Calculated properties

formula & symmetry & system & theory & remark & result \\
\hline
Zn7SnS8H8Cl8(10-1) surface & P1 & - & DFT (r2SCAN) & perhaps lowered by a distortion & surface formation energy 0.24 J m⁻² \\
CoFeAs & P-62m & compare: mixture & RPBE & - & GGA-RPBE atomic volume 12.82 Å^3/atom; ΔEf (RPBE) -0.071 eV/atom; maximum local magnetic moment (RPBE) 2.40 Bohr magnetons \\
CuLaAs2 & P4/nmm & - & r²SCAN+rVV10 & - & E_f -1.00 eV/atom \\
Be2RaAs2 & I4/mmm & - & hybrid DFT (HSE06) & - & theoretical energy gap 0.87 eV \\
LiSm2FeO6 & P21/c & - & r²SCAN+U & - & volume 10.9 Å^3/atom \\
Ru2TaHf(331) surface & Fm-3m & - & DFT (r2SCAN) & - & surface formation energy 2.32 J m⁻² \\
Ca9As2S6 & P-31m & (2-1-11) surface & DFT (r2SCAN) & may be polar & surface formation energy 0.69 J m⁻² \\
ThSc11N12 & C2/m & - & DFT (r2SCAN) & - & volume 12.0 Å^3/atom \\
CeBa2N2 & C2/m & - & r²SCAN+rVV10 & - & E_f -1.04 eV/atom \\
CsSc4N2Te3 & P4/mmm & - & DFT (r2SCAN) & - & theoretical energy gap 0.00 eV \\
Co3Mo2Si & P63/mmc & - & DFT-PBEsol & - & shear modulus 159 GPa; elastic modulus (E) 404 GPa \\
Bi7La8IO32 & P1 & - & DFT (r2SCAN) & - & shear modulus 43 GPa; elastic modulus (E) 115 GPa \\
Ni7Ra7LiKC16 & Pm & - & hybrid DFT (HSE06) & - & theoretical minimum direct band gap 0.79 eV \\
KC2Sb & Immm & - & DFT (r2SCAN) & - & E_f -0.25 eV/atom \\
dinickel germanide (Ni2Ge) & P63/mmc & (10-13) face, no spin & DFT (r2SCAN) & - & work function φ 4.69 eV \\
La2Sb(103) surface & I4/mmm & - & r²SCAN+rVV10 & - & work function φ 3.25 eV \\